DFT results

Task: estimate the r2SCAN meta-GGA result for the (010) face of Ag2Se (Pnma) (7.2 Å thick film).
Answer: mean nearest-neighbour distance 2.657 Å, z_max − z_min of the slab's atomic positions 5.097 Å and shortest interatomic distance 2.603 Å

Q: What does DFT (PBEsol) give for the (110) face of Au5Ag2 (C2/c) (9.3 Å thick film)?
A: The N(E) within ~0.2 eV of EF is 0.298 states/eV per atom.

Task: estimate the DFT (PBEsol) result for the (110) surface of Ba2Pt3 (Cmce) (4.9 Å film).
Answer: computed Eg 0.4 eV

Q: What does HSE06 hybrid DFT give for Ca substituting for K in K2Ag2TiSe4 (C222) (1 in 8)?
A: The computed largest spacing between adjacent energy levels near the Fermi level is 1.221 eV, the computed electronic gap between occupied and empty levels is 0.514 eV, the M_tot per cell is 1 Bohr magnetons and the max. atomic spin moment ms is 0.426 Bohr magnetons.